Computed values

r2SCAN predicts that NaBa2VO5 (P21/m) (species: CO2 H2O) has an energy released on CO$_{2}$ uptake of 2.99 eV per molecule, a CO$_{2}$ mass uptake (step 1) of 5.1 %, an energy released on H$_{2}$O uptake of 1.81 eV per molecule and a H$_{2}$O mass uptake (step 1) of 1.9 %.
r2SCAN gives Ba$_{3}$ZrO$_{5}$ (P4/mmm, #123) (species: CO2) an energy released on CO$_{2}$ uptake of 2.85 eV per molecule and a CO$_{2}$ mass uptake (step 1) of 7.5 %.